formula  symmetry  system  method  remark  work function [eV]
zinc metastannate  No. 160  two-dimensional structure, layer count 2  PBEsol+D3  doubtful  5.46
zirconium gallium selenide ZrGaSe  No. 129  (100) surface plane, film thickness 5.5 Å  DFT (LDA)  -  4.31
V3Cr2Ru intermetallic  No. 123  (101) surface plane, film thickness 8.3 Å  r²SCAN+rVV10  -  3.94
HfZr4CN4 (010) surface  No. 44  film thickness 9.1 Å  DFT-HSE06  -  2.11
Mg4PdAu2 intermetallic  No. 166  (0001) surface plane, film thickness 7.3 Å  DFT-HSE06  doubtful  3.44
NbCoAl  Pnma  (100) surface, 6.0 Å film  r²SCAN+rVV10  -  4.43
TiNbRu3Al  Amm2  (010) surface, 4.3 Å film  rMS-RPBEl  -  4.45
yttrium zirconium arsenide YZrAs  -  slab cut parallel to the (100) plane, with a thickness of about 8 Å, orientation given in the ordered crystal's own axes  PBEsol+SOC  -  3.57
Nb3W4 intermetallic  No. 166  (10-11) surface plane, film thickness 7.7 Å  DFT-r2SCAN  -  4.19
AgP2VS6  -  Zn atom occupying a P lattice site in a sheet, substituted fraction x = 1/4  DFT-PBEsol  not the ground state; doubtful  5.66
MgScZr intermetallic  -  slab cut parallel to the (100) plane, approximately 8 Å thick, with Li on the outermost Mg sites  DFT-r2SCAN  -  3.09
NbIrCo intermetallic  No. 194  (11-20) surface plane, film thickness 8.4 Å  MS-PBEl  -  4.56
Pd3Au2In2Sn intermetallic  No. 160  (11-20) surface plane, film thickness 8.8 Å  GAM  -  4.22
Ta3Mo intermetallic  No. 51  (100) surface plane, film thickness 4.6 Å  DFT-r2SCAN  -  4.62
V5Cr4 intermetallic  No. 139  (110) surface plane, film thickness 6.1 Å  DFT-PBEsol  -  4.91
TaNbNi intermetallic  No. 70  (010) surface plane, film thickness 4.2 Å  DFT-PBEsol  -  4.14
manganese disilicide (001) surface  No. 139  film thickness 11.0 Å  DFT-HSE06  doubtful  4.58
MgYAuCu intermetallic  -  slab cut parallel to the (110) plane, approximately 7 Å thick, with Li on the outermost Au sites  DFT-PBEsol  -  3.17
Sc2SnN  P63/mmc  (11-20) surface, 8.2 Å film  r²SCAN+SOC  -  3.23
hafnium tungsten carbide HfW3C4  No. 12  (010) surface plane, film thickness 7.8 Å  DFT-HSE06  -  4.09
calcium copper arsenide CaCu8As4  No. 87  (101) surface plane, film thickness 10.7 Å  DFT (LDA)  -  5.03
Hf2Au3 intermetallic  No. 129  (110) surface plane, film thickness 9.9 Å  DFT-HSE06  -  4.52
zirconium tantalum carbide Zr4Ta2C5  No. 12  (010) surface plane, film thickness 9.7 Å  MS0  -  3.06
tungsten molybdenum sulfide WMoS4  -  Sc atom occupying a Mo lattice site in a sheet, substituted fraction x = 1/6  r²SCAN+rVV10  -  5.94
MgHfBi intermetallic  No. 129  (100) surface plane, film thickness 6.5 Å  vdW-DF3-opt1  -  4.06
BaPd2Au intermetallic  No. 166  (10-10) surface plane, film thickness 8.0 Å  HISS  -  3.49
ScZrRh2 intermetallic  No. 225  (110) surface plane, film thickness 6.8 Å  DFT-PBEsol  -  4.11
ZrIrAs  P-6m2  (11-20) surface, 4.3 Å film  DFT-r2SCAN  -  4.45
Ti3CuAl2  P2/m  (001) surface, 13.7 Å film  DFT-HSE06  -  4.16
ZrAu2Al2 intermetallic  -  slab cut parallel to the (100) plane, film thickness ~8 Å  DFT-r2SCAN  -  4.52
LaPt4CuGa2 intermetallic  No. 166  (11-20) surface plane, film thickness 6.4 Å  DFT-r2SCAN  -  4.39
dizirconium silicide (100) surface  No. 139  film thickness 3.9 Å  SG4  -  3.49